Computed values

Compound, Space group, Method, Cell volume per atom [Å3/atom]
Zn2AlPN4, Pmn21, HSE06, 10.4
tetragonal MgBeSe2, No. 122, HSE06, 21.3
Sn3S4, Pm-3m, r²SCAN+rVV10, 23.4
orthorhombic Ge13Se3, No. 63, HSE06, 26.2